DFT results

Formula, Case, Theory, Remark, Result
polar o-Hf0.5Zr0.5O2 with 6.25% of the cations replaced by Ge, "(111) film, in-plane biaxial strain +2%, a single quasi-random Hf15Zr15Ge2O64 configuration", DFT-r2SCAN, not checked against measurements, one third of the trace of the static dielectric tensor at fixed strain 32.0; low-frequency dielectric constant along the growth direction at constant strain 30.4; mean electronic dielectric constant 4.79; static dielectric constant along the long a axis at fixed strain 20.0; clamped static relative permittivity along b 33.0; clamped static relative permittivity along the polar axis c 43.0
Ba-doped monoclinic ZrO2 (P21/c) with Ba on 3.12% of cation sites and charge-compensating vacancies on 1.56% of O sites, "epitaxially strained to the (111) plane of the polar phase at +3% biaxial strain, in its own lowest-energy orientation, single Zr31BaO63 SQS", DFT (LDA), not checked against measurements, "one third of the trace of the static dielectric tensor at fixed strain 21.1; static permittivity normal to the film at fixed strain, with its long axis at about 55° to the film's normal, its twofold axis at about 55° to the film's normal and the normal within its obtuse angle 21.5; mean electronic dielectric constant 5.41; smallest principal component of the clamped static dielectric tensor 17.5; middle principal static relative permittivity at fixed strain 22.2; largest eigenvalue of the static dielectric tensor at fixed strain 23.5"
La-doped monoclinic ZrO2 (P21/c) with La on 12.5% of cation sites and charge-compensating vacancies on 3.12% of O sites, "no applied stress, one SQS realization with cell contents Zr28La4O62", DFT (LDA), -, one third of the trace of the static dielectric tensor at fixed strain 20.4; smallest principal component of the clamped static dielectric tensor 17.6; middle principal static relative permittivity at fixed strain 20.9; largest eigenvalue of the static dielectric tensor at fixed strain 22.6
K-doped polar orthorhombic ZrO2 (Pca2₁) with K on 6.25% of cation sites and charge-compensating vacancies on 4.69% of O sites, "no applied stress, one SQS realization with cell contents Zr30K2O61", DFT-PBEsol, a more distorted form of the stress-free polar phase is lower, one third of the trace of the static dielectric tensor at fixed strain 25.6; static dielectric constant along the long a axis at fixed strain 22.8; clamped static relative permittivity along b 26.6; clamped static relative permittivity along the polar axis c 27.3
Y-doped monoclinic HfO2 (P21/c) with Y on 18.8% of cation sites and charge-compensating vacancies on 4.69% of O sites, "no applied stress, one SQS realization with cell contents Hf26Y6O61", DFT-r2SCAN, -, one third of the trace of the static dielectric tensor at fixed strain 17.0; smallest principal component of the clamped static dielectric tensor 15.1; middle principal static relative permittivity at fixed strain 17.5; largest eigenvalue of the static dielectric tensor at fixed strain 18.4
scandium-doped tetragonal ZrO2 (space group P42/nmc) with Sc on 6.25% of its cation sites and compensating vacancies on 1.56% of its O sites, "epitaxially strained to the (111) plane of the polar phase at -3% biaxial strain, in its own lowest-energy orientation, single Zr30Sc2O63 SQS", r²SCAN+rVV10, "this method missed its lab check; the tetragonal cell is distorted, and is tetragonal only on average", "one third of the trace of the static dielectric tensor at fixed strain 28.1; out-of-plane static dielectric constant (constant strain, fourfold axis ~55° from the surface normal) 30.3; smallest principal component of the clamped static dielectric tensor 18.0; middle principal static relative permittivity at fixed strain 28.8; largest eigenvalue of the static dielectric tensor at fixed strain 37.5"
rutile cell of 16 TiO2 formula units with 2 Ti replaced with Al and 1 O atom removed, "most stable of the arrangements considered, (100) epilayer, +2% equibiaxial strain, symmetry P1, directions of the ideal rutile lattice, one domain at 0 K, strain held constant", DFT-PBEsol, "the same calculation in r2SCAN+rVV10 missed its lab check; the rutile cell can't hold a distortion that may lower it; the cell is polar, so this may be a frozen ferroelectric's response; undoped rutile TiO2 comes out much too soft", mean static dielectric constant ε_0 87.6; out-of-plane static dielectric constant 76.7; total (electronic + ionic) dielectric constant along a 76.9; b-axis static dielectric constant 95.9; static dielectric constant along c 90.1
yttrium-doped tetragonal Hf0.5Zr0.5O2 (space group P42/nmc) with Y on 6.25% of its cation sites and compensating vacancies on 1.56% of its O sites, "epitaxially strained to the (001) plane of the polar phase at +1% biaxial strain, in its own lowest-energy orientation, single Hf15Zr15Y2O63 SQS", DFT-PBEsol, "the same calculation in r2SCAN+rVV10 missed its lab check; the tetragonal cell is distorted, and is tetragonal only on average", "one third of the trace of the static dielectric tensor at fixed strain 38.1; static ε^S_33 in the film frame, with the fourfold axis in the film plane 43.7; smallest principal component of the clamped static dielectric tensor 22.6; middle principal static relative permittivity at fixed strain 33.6; largest eigenvalue of the static dielectric tensor at fixed strain 58.0"
polar orthorhombic (Pca21) ZrO2 with Al on 12.5% of the cation sites and Nb on 12.5% of the cation sites, "stress-free, one quasi-random Zr24Al4Nb4O64 cell", DFT (LDA), -, one third of the trace of the static dielectric tensor at fixed strain 27.0; static dielectric constant along the long a axis at fixed strain 20.8; clamped static relative permittivity along b 29.3; clamped static relative permittivity along the polar axis c 30.9
"monoclinic (P21/c) Hf0.5Zr0.5O2 with Y on 3.12% of the cation sites, Gd on 3.12% of the cation sites and compensating vacancies on 1.56% of the O sites", "stress-free, one quasi-random Hf15Zr15YGdO63 cell", DFT-PBEsol, -, one third of the trace of the static dielectric tensor at fixed strain 19.1; smallest principal component of the clamped static dielectric tensor 16.2; middle principal static relative permittivity at fixed strain 19.7; largest eigenvalue of the static dielectric tensor at fixed strain 21.4
ZrO2 in the monoclinic P21/c phase with cation-site fractions of 3.12% La and 3.12% Ga and a compensating O-site vacancy fraction of 1.56%, "no applied stress, one SQS realization with cell contents Zr30LaGaO63", DFT-HSE06, -, one third of the trace of the static dielectric tensor at fixed strain 20.0; smallest principal component of the clamped static dielectric tensor 17.3; middle principal static relative permittivity at fixed strain 20.8; largest eigenvalue of the static dielectric tensor at fixed strain 22.0
coherent rutile TiO2/GeO2 multilayer with periodic (100) stacking, "period of 5 + 1 cation planes, zero-stress cell, P2/m symmetry, axes of the ideal rutile cell, single domain, constant strain, T = 0 K", r²SCAN+rVV10 with PBEsol's Born charges and ε∞, this method missed its lab check; undoped rutile TiO2 comes out much too soft, mean static dielectric constant ε_0 136; out-of-plane static dielectric constant 68.7; total (electronic + ionic) dielectric constant along a 68.7; b-axis static dielectric constant 92.7; static dielectric constant along c 248